Simulation summary

r²SCAN ΔSCF run on amorphous GaZnO_x (Ga/Zn = 2/1), nearest metal to an H on metal at an O vacancy holding one H (charge -1; with two electrons trapped on metals) (remark: not checked against measurements; a learned potential made the glass; some sites may ionize in a larger cell; some sites include a lasting rearrangement of the glass) finished: scatter (1σ) of the core-level Ga 2p binding-energy shift (over 20 sites where that is Ga) = 0.36 eV
r²SCAN ΔSCF run on amorphous 2:1:2 indium-gallium-zinc oxide, metal atom (of those within 4 Å) whose 1s level changes most at an O vacancy (charge +2) (remark: not checked against measurements; a learned potential made the glass; some sites include a lasting rearrangement of the glass) finished: scatter (1σ) of the core-level Ga 2p binding-energy shift (over 4 sites where that is Ga) = 0.18 eV, scatter (1σ) of the core-level In 3d binding-energy shift (over 15 sites where that is In) = 0.25 eV, scatter (1σ) of the core-level Zn 2p binding-energy shift (over 12 sites where that is Zn) = 0.54 eV
LAK ΔSCF on r²SCAN geometries run on amorphous In-Ga oxide (In:Ga = 1:2), nearest metal to an H on metal at an O vacancy holding two H (charge +2) (remark: not checked against measurements; a learned potential made the glass; some sites aren't minima in HSE06; some sites include a lasting rearrangement of the glass) finished: scatter (1σ) of the core-level Ga 2p binding-energy shift (over 8 sites where that is Ga) = 0.22 eV
LAK ΔSCF on r²SCAN geometries run on amorphous InGaZnO4 of low density (5.53 g/cm³), metal with a share of the trapped electrons at an O vacancy holding one H (charge -1; with two electrons trapped on metals) (remark: not checked against measurements; a learned potential made the glass; some sites may ionize in a larger cell; some sites include a lasting rearrangement of the glass; most sites are probably less stable than at charge +1) finished: scatter (1σ) of the core-level Ga 2p binding-energy shift (over 5 sites where that is Ga) = 0.32 eV